Calculated properties

diffusion of the pair of substitutional P and a vacancy on Al sites along the (211) twin boundary in θ-CuAl2
functional: RPBE
remark: not checked against measurements; a lower path may exist
migration energy barrier in the [01-1] direction: 0.91 eV
in-plane hopping barrier perpendicular to [01-1]: 0.91 eV
lowest-direction migration energy relative to bulk: 0.10 eV
migration barrier in the easiest direction minus the bulk's, plus the segregation energy: -0.50 eV

fluorinated monoclinic HfO2(-111) surface at a F coverage of 18.3 nm⁻², reaction Hf* + PEt3(g) → Hf(PEt3)* at a top Hf atom (originally bonded to 6 F; already out on the surface, 6.3 Å from its lattice site), reconstructed surface, 1.31 nm² cell
functional: rev-vdW-DF2//r2SCAN+rVV10
remark: not checked against measurements; the surface has many rebuilt forms, and lower ones may exist; the surface is metastable, as it has a lower form
energy change on ligand uptake: -1.73 eV

amorphous HfF4 (a-HfF4), ligand transfer F* + HCOOH → HCOO* + HF, which hands HCOO to a top Hf atom (originally bonded to 6 F), simulation cell with a 1.39 nm² cross-section parallel to the surface
functional: ωB97M-V//r2SCAN+rVV10
remark: not checked against measurements; one site of one small amorphous model
reactant adsorption energy before reaction (negative means binding): -1.61 eV
ΔE (separated reactants → separated products): -0.21 eV
final-state energy before desorption, relative to the separated reactants: -0.54 eV
desorption energy of the volatile product: 0.33 eV
ΔE_rxn (separated reactants → separated products, lowest-energy surface configuration found): -0.41 eV

AlHCp adsorbed on Al/Ru-terminated RuAl(110)
functional: r2SCAN+rVV10//rev-vdW-DF2
remark: the same calculation in rev-vdW-DF2 missed its lab check; an adsorbate's ring lies on the surface, and has nearly left its metal; some starts fell apart, so it may be short-lived; the slab's lower magnetic state isn't used
formation energy, ΔE_form, using solid Al, CH4 gas and H2 gas as references: 3.52 eV

AlP in #216, under [100] uniaxial tensile stress
functional: DFT-r2SCAN
Al-P bond length (most elongated bond of this type) under a tensile strain of 12.5%: 2.423 angstrom
Al-P bond length (most elongated bond of this type) under a tensile strain of 15%: 2.439 angstrom
Al-P bond length (most elongated bond of this type) under a tensile strain of 17.5%: 2.455 angstrom
Al-P bond length (most elongated bond of this type) under a tensile strain of 20%: 2.474 angstrom
Al-P bond length (most elongated bond of this type) under a tensile strain of 22.5%: 2.493 angstrom
Al-P bond length (most elongated bond of this type) under a tensile strain of 25%: 2.514 angstrom

amorphous SiO2 with 1.4 free OH per nm², ligand transfer O* + Hhfac → O-H* + hfac*, which hands hfac to a top Si atom (originally bonded to 4 O), 1.45 nm² cell
functional: r2SCAN+rVV10
remark: not checked against measurements; another Si also takes a fifth neighbour, which the equation doesn't show; one patch of a glass that a learned potential made; the site is in a strained three-membered ring; the surface is metastable, as it has a lower form
energy change of reaction from isolated reactants to product, with the surface in its lowest-energy structure found: -1.59 eV

regular Si atom (as a self-trapping site) near the interface of HfO2/SiO2 on Si(001), 0.2 Å from interface 2 (first SiO2/HfO2 interface), on the a-HfO2 side, 4 O in the site's coordination shell
functional: DFT-r2SCAN
remark: one site in one model; shallow levels aren't counted
charge state stable for all Fermi levels in the Si band gap: 0.00 e

Y adatom on a free-standing 1T-PtS2 monolayer with a nearest-neighbour S divacancy across the layer, one vacancy in the top and one in the bottom face
functional: RPBE on r2SCAN+rVV10 geometries
remark: the same calculation in r2SCAN+rVV10 missed its lab check; the empty opening is metastable
energy at the penetration transition state, referenced to the free atom: -4.86 eV
energy at the through-sheet saddle point with respect to an adatom on the defect-free sheet: -1.09 eV

free-standing (100) slab of polar orthorhombic (Pca21) Hf0.5Zr0.5O2 with 6 cation layers, P along the c axis, layer-ordered Hf/Zr with one cation species per plane, (1×2) in-plane cell, bare surfaces, 1 Ca on Hf sites and 1 O vacancy per 51 Å², dopants at the film centre
functional: r2SCAN+rVV10
remark: not checked against measurements; the doped film is only metastable
mean effective coordination number (ECoN) of Ca: 6.1
average bond length d_avg at the Ca site: 2.280 angstrom
average Bader effective charge of Ca: 1.58 e
closest Ca-to-O-vacancy distance: 2.26 angstrom
mean change of the bond vectors well away from the dopants: 0.09 angstrom

Ta2AlC in #194, interstitial Pd (Pd_i)
functional: RPBE on r2SCAN geometries
remark: not checked against measurements
heat of solution of Pd from bulk palladium: 0.37 eV

am-In2O3, O atom (bonded to 4 In; 3.54 Å from the defect) at an O vacancy holding one H (charge +1; as H on metal; the missing O was bonded to 4 In; nearest metals In at 2.0 Å, In at 2.3 Å, In at 2.4 Å, In at 2.8 Å and In at 4.0 Å)
functional: DFT-r2SCAN
remark: not checked against measurements; a learned potential made the glass; without the cell's charged background, about 0.2 eV higher per unit of positive charge; with the core hole its sign may differ
O 1s binding energy shift without final-state effects, relative to the O average in the defect-free film: -0.09 eV
initial-state O 1s core-level binding energy shift relative to the same atom in the defect-free structure: 0.07 eV

Ga7AlAs8 in F-43m, Se on As's site, an ordered alloy, on the 16e site with 1 Al + 3 Ga neighbours at a mean 2.45 Å, with the pure elements as reservoirs
functional: DFT-HSE06
remark: not checked against measurements
ΔHf (EF = E_VBM + Eg/2): -0.21 eV
ground-state defect charge for EF − EV = Eg/2: 1 e
E_f(q = +1, EF = E_VBM): -0.95 eV

amorphous In-Ga-Zn oxide (In:Ga:Zn = 1:2:1), In atom (neighbours O at 2.04, 2.05, 2.24, 2.28 and 2.56 Å; H at 1.97 Å; nearest metal Zn at 3.03 Å; 1.97 Å from the defect) at an O vacancy holding one H (charge 0; as H on metal; the missing O was bonded to 1 In, 2 Ga and 1 Zn; nearest metals Ga at 1.8 Å, In at 1.9 Å, Zn at 2.6 Å, Ga at 2.6 Å and In at 3.6 Å)
functional: DFT-r2SCAN
remark: not checked against measurements; a learned potential made the glass; this method's Ga and In couplings were 30 to 70% too small in two measured radicals; the isotropic part lacks core polarization; this form is never the stable one in HSE06
¹¹⁵In Fermi contact hyperfine coupling: 74.7 MHz
¹¹⁵In hyperfine interaction along the principal axis of weakest coupling: 61.5 MHz
¹¹⁵In hyperfine interaction along the principal axis of second-strongest coupling: 63.9 MHz
¹¹⁵In hyperfine coupling tensor principal component (largest in magnitude): 98.6 MHz

aqueous hydrolysis of the germanium model compound GeH2(GeH3)-GeH3 at the Ge-Ge bond, pure water, 6 explicit water molecules added, direct reaction, no adduct formed
functional: ωB97M-V/SMD//B3LYP-D4
remark: this method missed its lab check; the change with temperature is unreliable; rough, as its top isn't a saddle; ωB97M-V's barriers for Ge and SiGe are far above those from measured etch rates
Gibbs energy of activation at 80 °C taken as the largest increase from the reactants or any preceding minimum: 170.0 kJ/mol
log10 of the Eyring rate constant per bond (s⁻¹) in pure water at 80 °C: -12.3
Gibbs energy of activation at 160 °C taken as the largest increase from the reactants or any preceding minimum: 184.2 kJ/mol
log10 of the Eyring rate constant per bond (s⁻¹) in pure water at 160 °C: -9.3

orthorhombic SrBi2Ta2O9 in #36, interstitial Mn (Mn_i), growth conditions chosen to minimise the dopant's formation energy, Mn chemical potential -2.02 eV referenced to the element
functional: r2SCAN with HSE06 band edges
remark: a lower state may be missing; not checked against measurements
ΔHf (EF = E_VBM + Eg/2): -0.32 eV

(V_O + 2H) defect near the interface of SiO2 on the polar surfaces of GaN, 2.5 Å deep in a-SiO2 on Ga-face GaN (0001), interface 1
functional: DFT-r2SCAN
remark: one site in one model; the passivant doesn't stay bonded at the defect; the defect moves or rebonds away from this site; the same calculation in HSE06 missed its lab check
trap energy ET − EV for the +4/+2 transition, with respect to the GaN valence band: 0.73 eV

one V atom on free-standing monolayer 1H-MoS2 with Nb in place of one Mo, at the transition state for passing through
functional: r2SCAN+rVV10
perpendicular distance from the mid-plane of the sheet: 0.54 angstrom
Bader charge of V: 1.12 e
Hirshfeld-partitioned spin magnetization on V: 0.19 μ_B
net spin moment: 0.0 μ_B
d_min(V–S): 2.18 angstrom
d_min(V–Mo): 2.22 angstrom

NH2/H-terminated GaN(10-10) (one NH2 per surface Ga, one H per surface N), reaction N-H* + GaCl3 → N-GaCl2* + HCl (first ligand exchange), calculated in a cell of 0.99 square nanometers
functional: transition-state theory on rev-vdW-DF2//r2SCAN+rVV10
remark: r2SCAN+rVV10 missed its lab check on barriers; the products lie above the transition state
log10 k for the surface reaction of the adsorbed reactant (k in s⁻¹, 100 °C): 3.8
log10 k for the surface reaction of the adsorbed reactant (k in s⁻¹, 200 °C): 5.6
log10 k for the surface reaction of the adsorbed reactant (k in s⁻¹, 300 °C): 6.7
log10 k for the surface reaction of the adsorbed reactant (k in s⁻¹, 400 °C): 7.5

monoclinic HfO2, W–vacancy complex (WHf–VO), charge -1, spin 3/2, on the O site with 3 Hf at a mean 2.08 Å, about C1 symmetry, nucleus: Hf with 7 O at 2.07 to 2.27 Å, 3.51 Å from the atom with the most spin
functional: r2SCAN on HSE06 geometries
N↑ − N↓ in the atom's Voronoi cell: 0.014 electrons

O vacancy near the interface of an amorphous SiO2 layer on a MoS2 monolayer, 7.3 Å from interface 2 in a-SiO2, coordinated by 2 Si
functional: HSE06+D3(BJ)
remark: one site in one model; shallow levels aren't counted
stable charge state with the Fermi level at the VBM of monolayer MoS2: 2 e
stable charge state with the Fermi level at the conduction band minimum of monolayer MoS2: 0.00 e

protonolysis reaction SiH2Cl2(g) + PH3(g) → PH2SiHCl2(g) + H2(g)
functional: PBE0-D3(BJ)//ωB97X-D3(BJ)
remark: the same calculation in ωB97M-V missed its lab check on activation energies
enthalpic barrier at 298 K from infinitely separated reactants along the singlet reaction path: 198.0 kJ/mol

loss of one N atom from adsorbed N2O to the Ru(0001) surface, leaving NO* and N*, at a C2H5 precoverage of 4.9 per nm², 1.02 nm² of surface per periodic cell
functional: harmonic transition-state theory on r2SCAN+rVV10//rev-vdW-DF2
remark: the same calculation in rev-vdW-DF2 missed its lab check on clean surfaces' barriers; the layer has a lower arrangement that the search missed; the layer rearranges into a higher form than its reference, and a lower one may exist; the search may have missed a lower arrangement of the layer
log10 of the forward rate constant in s⁻¹ at 200 °C: 11.2
log10 of the forward rate constant in s⁻¹ at 300 °C: 11.6
log10 of the forward rate constant in s⁻¹ at 400 °C: 11.8
log10 of the reverse rate coefficient in s⁻¹ per surface site at 300 °C, for unit coverages of the reacting species: -8.3

Ta4N3 in #139, Sb hopping between interstitial positions, rock-salt (B1) derivative with ordered vacancies
functional: PBEsol on r2SCAN geometries
remark: not checked against measurements; a lower path may be missing
activation energy for migration within the (001) plane: 4.36 eV
upper bound on the 3D migration barrier: 5.18 eV
formation energy of the highest transition state for Sb migration, referenced to bulk Sb: 12.11 eV

OsSi in Pm-3m, free-standing 0.56 nm diameter [111] nanowire, 10 atoms per repeat, as Os5Si5, 300 K, current along the wire
functional: PBEsol on rescaled r2SCAN geometries
remark: not checked against measurements; partly reconstructed from the ideal cut; its moments gain little, and may vanish with more k-points
ballistic Landauer conductance: 2.59 G₀
ballistic conductance normalised to cross-sectional area: 0.806 ×10¹⁵ S/m²
ballistic conductance per unit area relative to bulk: 1.66
conductivity relative to bulk at the same constant relaxation time: 0.353
majority-spin fraction of the ballistic conductance: 43 %